We ran rev-vdW-DF2 on the band of the bend of CH bonded to two C and Ru (the 7th highest in wavenumber of 7 such; one mode per cell) at the reacting site after the step C5H5* → C5H4* + H* (earlier: Cp is adsorbed alone) on bare (0001)-oriented Ru (cell covering 1.0 square nanometres) (remark: such values missed their lab check in r2SCAN+rVV10; the product may have lower forms) and found that its harmonic frequency ω is 692 1/cm.
We ran PBEsol on rescaled r²SCAN geometries on a free-standing wire, 1.05 nm across and running along [010], of orthorhombic Ni2Si (Pnma, #62) (Ni20Si10 per period, 30 atoms in total) (remark: functionals differ widely on its moments; its moments gain little, and may vanish with more k-points) and found that its largest local magnetic moment on any atom is 0.00 μB.
When a Zn atom (bonded to 4 O; 3.51 Å from the defect) at an O vacancy (charge 0; the missing O was bonded to 1 Ga and 2 Zn; nearest metals Zn at 1.6 Å, Ga at 1.6 Å, Zn at 2.1 Å, Zn at 3.3 Å and Ga at 3.3 Å) in amorphous In-Ga-Zn oxide (In:Ga:Zn = 1:1:2) is calculated with LAK on r²SCAN geometries (remark: such values missed their lab check; a learned potential made the glass; includes a lasting rearrangement of the glass), the C_Q (e²qQ/h) of ⁶⁷Zn is -15.4 MHz.
We ran RPBE on r²SCAN geometries on Sc diffusing by the vacancy mechanism in tetragonal IrO2 (P4_2/mnm, #136) (substituting for Ir, as a complex with a vacant Ir site) (remark: the same calculation in r2SCAN missed its lab check) and found that its activation energy of diffusion at a fixed vacancy concentration is 4.00 eV.